Crystal & Symmetry & Theory & Result \\
\hline
Au8Cu4Y & I4/mmm, #139 & r2SCAN meta-GGA & unscreened free-carrier plasma energy ħω_p 5.10 eV; minimum unscreened ħω_p over polarizations 4.50 eV; plasmonic FOM (−Re ε/Im ε) at 633 nm 1.2; solar-weighted absorptance of an optically thick sample 28 %; luminous transmittance T_lum for a 10 nm thin film 37 %; hyperbolic bandwidth 0.00 eV \\
Mo9Ta2 & C2/m, #12 & r2SCAN meta-GGA & unscreened free-carrier plasma energy ħω_p 6.60 eV; minimum unscreened ħω_p over polarizations 6.39 eV; energy of the lowest plasmon mode 11.03 eV; plasmonic FOM (−Re ε/Im ε) at 633 nm 0.05; solar-weighted absorptance of an optically thick sample 34 %; luminous transmittance T_lum for a 10 nm thin film 15 % \\
MoTi2P2 & P4/mbm, #127 & r2SCAN meta-GGA & unscreened free-carrier plasma energy ħω_p 4.45 eV; minimum unscreened ħω_p over polarizations 4.35 eV; energy of the lowest plasmon mode 21.09 eV; plasmonic FOM (−Re ε/Im ε) at 633 nm 0.19; solar-weighted absorptance of an optically thick sample 39 %; luminous transmittance T_lum for a 10 nm thin film 26 % \\
Zn4Au2Y & P42/mnm, #136 & r2SCAN meta-GGA & unscreened free-carrier plasma energy ħω_p 4.76 eV; minimum unscreened ħω_p over polarizations 4.51 eV; energy of the lowest plasmon mode 12.47 eV; plasmonic FOM (−Re ε/Im ε) at 633 nm 0.42; solar-weighted absorptance of an optically thick sample 32 %; luminous transmittance T_lum for a 10 nm thin film 21 % \\
CdPt2LiH & P4/mmm, #123 & r2SCAN meta-GGA & unscreened free-carrier plasma energy ħω_p 6.84 eV; plasmonic FOM (−Re ε/Im ε) at 633 nm 0.01; solar-weighted absorptance of an optically thick sample 37 %; luminous transmittance T_lum for a 10 nm thin film 31 %; hyperbolic bandwidth 0.00 eV; mean ε2 over 800–2500 nm (interband only, no Drude term) 9.1 \\
AuIr2Zr2 & P4/mbm, #127 & r2SCAN meta-GGA & unscreened free-carrier plasma energy ħω_p 4.29 eV; minimum unscreened ħω_p over polarizations 3.79 eV; energy of the lowest plasmon mode 12.89 eV; solar-weighted absorptance of an optically thick sample 42 %; luminous transmittance T_lum for a 10 nm thin film 22 %; hyperbolic bandwidth 0.00 eV \\
In3Cu2NiZrSc2 & Amm2, #38 & r2SCAN meta-GGA & unscreened free-carrier plasma energy ħω_p 2.71 eV; minimum unscreened ħω_p over polarizations 1.21 eV; energy of the lowest plasmon mode 13.44 eV; plasmonic FOM (−Re ε/Im ε) at 633 nm 0.01; solar-weighted absorptance of an optically thick sample 45 %; luminous transmittance T_lum for a 10 nm thin film 24 % \\
CdNi4Lu & F-43m, #216 & r2SCAN meta-GGA & unscreened free-carrier plasma energy ħω_p 3.82 eV; energy of the lowest plasmon mode 8.97 eV; plasmonic FOM (−Re ε/Im ε) at 633 nm 0.67; solar-weighted absorptance of an optically thick sample 37 %; luminous transmittance T_lum for a 10 nm thin film 31 %; mean ε2 over 800–2500 nm (interband only, no Drude term) 53 \\